DFT results

compound & case & theory & remark & standard Gibbs energy change at 25 °C [kJ/mol] \\
\hline
aqueous conversion of [Ca(C3H2O4)(H2O)7] (square antiprismatic, singlet, ligand bound by 1 carboxyl O) to [Ca(C3H2O4)(H2O)6] (capped trigonal prismatic, singlet, ligand bound by 1 carboxyl O) & balanced by liquid water; ligand, in any protonation state: malonate & PBE0-D3(BJ)/SMD//B3LYP-D4 with no outer waters & not checked against measurements & -4.2 \\
aqueous conversion of [MoO2(H2PO4)2(OH)(H2O)]⁻ (distorted octahedral, singlet, ligand bound by 2 phosphoryl O, protonated at phosphoryl O ×4) to [MoO2(HPO4)(H2PO4)(H2O)]⁻ (octahedral, singlet, ligand bound by 3 phosphoryl O, protonated at phosphoryl O ×3) & balanced by liquid water; ligand, in any protonation state: phosphate & LC-ωPBE-D3(BJ)/SMD//B3LYP-D4 with no outer waters & not checked against measurements & -3.4 \\
the aqueous conversion of [Co(C2H3N3)2(H2O)4]²⁺ (octahedral, quartet, ligand bound by 2 ring N, protonated at ring N ×2) to [Co(C2H3N3)2(H2O)3]²⁺ (trigonal bipyramidal, quartet, ligand bound by 2 ring N, protonated at ring N ×2) & balanced by liquid water; ligand, in any protonation state: 1,2,4-triazole & r2SCAN-D4/SMD//B3LYP-D4 with no outer waters & not checked against measurements & 18.9 \\
aqueous conversion of [MoO2(C2H3O3)(OH)(H2O)] (distorted octahedral, singlet, ligand bound by 1 alcohol OH and 1 carboxyl O, protonated at coordinated alcohol O) to [MoO2(C2H3O3)(OH)] (trigonal bipyramidal, singlet, ligand bound by 1 alcohol O and 1 carboxyl O, protonated at carboxyl O) & balanced by liquid water; ligand, in any protonation state: glycolate & PBE0-D3(BJ)/SMD//B3LYP-D4 with no outer waters & not checked against measurements & -6.3 \\